## Nb₃Ir₅ (Amm2)
DFT-PBEsol results
electronic density of states near the Fermi level (within about 0.2 eV): 0.646 states/eV per atom
arithmetic mean of the Voigt and Reuss shear moduli: 153.5 GPa
Young's modulus (Voigt–Reuss–Hill average): 394.1 GPa
ν_VRH: 0.284
isotropic aggregate V_P: 5.465 km/s
transverse sound velocity v_t of the polycrystalline aggregate: 3.002 km/s

## LaZnAl (Imm2), +1% biaxial strain in the (001) plane
r2SCAN+SOC results
electronic density of states near the Fermi level (within about 0.2 eV): 0.412 states/eV per atom
energy difference ΔE with respect to the unstrained lattice: 1.628 meV per atom
mean in-plane normal stress in the tension-positive convention: 1.157 GPa

## AgSn₂ (R3̄m)
r2SCAN+rVV10 results
electronic density of states near the Fermi level (within about 0.2 eV): 0.441 states/eV per atom
polarization-averaged intraband plasma energy: 8.102 eV
unscreened plasma energy in the basal plane: 8.476 eV
bare c-axis plasma frequency ω_p,c: 7.295 eV
product of resistivity and electron mean free path, averaged over directions: 9.511 10⁻¹⁶ Ω m²
resistivity–mean free path product in the basal plane: 8.745 10⁻¹⁶ Ω m²

## Ni₆SnAs (P4/mmm)
DFT-PBEsol results
electronic density of states near the Fermi level (within about 0.2 eV): 0.614 states/eV per atom
arithmetic mean of the Voigt and Reuss shear moduli: 78.93 GPa
Young's modulus (Voigt–Reuss–Hill average): 209.4 GPa
elastic stiffness c11: 279.6 GPa
elastic stiffness c12: 164.3 GPa
elastic stiffness c13: 158.4 GPa

## Ag₂InSnSb₂ (R3m)
AM05 results
electronic density of states near the Fermi level (within about 0.2 eV): 0.410 states/eV per atom

## Zr₂BiSb (R3m)
DFT-r2SCAN results
electronic density of states near the Fermi level (within about 0.2 eV): 0.290 states/eV per atom
mean carrier speed at the Fermi energy: 2.914 10⁵ m/s

## BaNbAuAs₂ (I4̄m2), fixed BaNbNiAs₂ cell
DFT-HSE06 results
electronic density of states near the Fermi level (within about 0.2 eV): 0.690 states/eV per atom

## NiCoS₂ (P4̄m2)
SOGGA results
remark: not the ground state
electronic density of states near the Fermi level (within about 0.2 eV): 1.123 states/eV per atom
mean carrier speed at the Fermi energy: 2.647 10⁵ m/s
spin polarization P close to the Fermi level: 1.17 %
largest atomic spin magnetic moment: 0.830 μB

## LaTi₂Al₄ (I4/mmm)
DFT-HSE06 results
electronic density of states near the Fermi level (within about 0.2 eV): 0.652 states/eV per atom
arithmetic mean of the Voigt and Reuss shear moduli: 52.40 GPa
Young's modulus (Voigt–Reuss–Hill average): 132.4 GPa
elastic stiffness c11: 170.2 GPa
elastic stiffness c12: 64.58 GPa
elastic stiffness c13: 53.95 GPa

## YNiZn₄ (R3m), fixed YPdZn₄ cell
WC results
electronic density of states near the Fermi level (within about 0.2 eV): 0.581 states/eV per atom

## HfIr2Ga (I4/mmm), -2.4% biaxial strain in the (001) plane
DFT (LDA) results
electronic density of states near the Fermi level (within about 0.2 eV): 0.310 states/eV per atom
mean carrier speed at the Fermi energy: 7.616 10⁵ m/s
energy difference ΔE with respect to the unstrained lattice: 18.28 meV per atom
mean in-plane normal stress in the tension-positive convention: -7.659 GPa

## Sr2Cu3O5 (Cmmm)
BEEF-vdW results
electronic density of states near the Fermi level (within about 0.2 eV): 0.336 states/eV per atom

## La₂TiTe (R3̄m), fixed La₂IrTe cell
DFT-HSE06 results
electronic density of states near the Fermi level (within about 0.2 eV): 0.635 states/eV per atom
spin polarization P close to the Fermi level: -18.00 %
largest atomic spin magnetic moment: 1.908 μB

## TiTaWAl (P4mm)
HISS+SOC results
electronic density of states near the Fermi level (within about 0.2 eV): 0.356 states/eV per atom
mean carrier speed at the Fermi energy: 4.052 10⁵ m/s

## Hf₃ScP₄ (P3m1)
PBEsol+SOC results
electronic density of states near the Fermi level (within about 0.2 eV): 0.327 states/eV per atom

## Sr2OsRuFe2Si4 (C222)
DFT (LDA) results
remark: not the ground state
electronic density of states near the Fermi level (within about 0.2 eV): 0.871 states/eV per atom
spin polarization P close to the Fermi level: -44.69 %
largest atomic spin magnetic moment: 1.293 μB

## Ti₂Sn (I4/mmm), applied [001]–[100] shear of +3.6%
DFT-r2SCAN results
electronic density of states near the Fermi level (within about 0.2 eV): 1.074 states/eV per atom
mean carrier speed at the Fermi energy: 1.881 10⁵ m/s
energy difference ΔE with respect to the unstrained lattice: 7.032 meV per atom
stress in shear: 3.432 GPa

## CoAgCu₃ (R3m)
vdW-DF-C09 results
electronic density of states near the Fermi level (within about 0.2 eV): 0.607 states/eV per atom
spin polarization P close to the Fermi level: -50.40 %
largest atomic spin magnetic moment: 1.622 μB

## Ti4Co3Cu (Pmmm), +4.5% shear strain between [100] and [010]
DFT (LDA) results
electronic density of states near the Fermi level (within about 0.2 eV): 1.207 states/eV per atom
largest atomic spin magnetic moment: 0.000 μB

## Au₂ZrAl (P4/mmm), fixed Au₂AgAl cell
optB88-vdW results
remark: doubtful
electronic density of states near the Fermi level (within about 0.2 eV): 0.638 states/eV per atom
mean carrier speed at the Fermi energy: 5.445 10⁵ m/s

## LaSc₂In (P4/mmm), fixed LaY₂In cell
PBEsol+SOC results
electronic density of states near the Fermi level (within about 0.2 eV): 1.140 states/eV per atom

## YNiGe (P4/nmm)
TM results
electronic density of states near the Fermi level (within about 0.2 eV): 0.883 states/eV per atom

## LaYMn2Os2P4 (C222)
rev-vdW-DF2 results
electronic density of states near the Fermi level (within about 0.2 eV): 0.573 states/eV per atom

## Ge₂Sn₄SiC (Amm2)
r2SCAN+D3(BJ)-ATM results
electronic density of states near the Fermi level (within about 0.2 eV): 0.150 states/eV per atom

## VAu₄ (I4/mmm)
HSE03 results
electronic density of states near the Fermi level (within about 0.2 eV): 0.483 states/eV per atom

## LaPd2Ga (R-3m), on the lattice of LaNi2Ga
TPSS results
electronic density of states near the Fermi level (within about 0.2 eV): 0.591 states/eV per atom
mean carrier speed at the Fermi energy: 5.049 10⁵ m/s

## ordered Pd₂In₀.₅Ga₀.₅Al₂ (C2/m), at p = 9 GPa
DFT-HSE06 results
electronic density of states near the Fermi level (within about 0.2 eV): 0.205 states/eV per atom

## ordered ScTe₀.₅Se₀.₅ (P6̄m2), uniaxial strain ε = +4.5% along [0001]
rSCAN results
electronic density of states near the Fermi level (within about 0.2 eV): 0.763 states/eV per atom
mean carrier speed at the Fermi energy: 3.001 10⁵ m/s
energy difference ΔE with respect to the unstrained lattice: 12.25 meV per atom
axial stress under uniaxial loading (tensile positive): 3.608 GPa

## Sr₂NiAl₂Ga (P6̄m2)
BLYP results
electronic density of states near the Fermi level (within about 0.2 eV): 0.749 states/eV per atom
arithmetic mean of the Voigt and Reuss shear moduli: 22.20 GPa
Young's modulus (Voigt–Reuss–Hill average): 56.88 GPa
elastic stiffness c11: 86.11 GPa
elastic stiffness c12: 38.04 GPa
elastic stiffness c13: 25.94 GPa

## Ti2Ta2Ru (I4/mmm)
rev-vdW-DF2 results
electronic density of states near the Fermi level (within about 0.2 eV): 1.211 states/eV per atom

## Fe7Ga (Fm-3m)
MS-B86bl results
electronic density of states near the Fermi level (within about 0.2 eV): 0.737 states/eV per atom
spin polarization P close to the Fermi level: -61.71 %
largest atomic spin magnetic moment: 2.850 μB

## ReB2 (R-3m), +1.6% biaxial strain in the (10-10) plane, other dimensions held
DFT-PBEsol results
electronic density of states near the Fermi level (within about 0.2 eV): 0.293 states/eV per atom
energy difference ΔE with respect to the unstrained lattice: 11.53 meV per atom
mean in-plane normal stress in the tension-positive convention: 12.52 GPa